[OFR2] Hf2Ga [I4/mcm]: formation energy per atom = -0.44 eV/atom
[DFT-r2SCAN] MnCr2S4 (manganese thiochromite) [P-1] (remark: doubtful): formation energy per atom = -1.10 eV/atom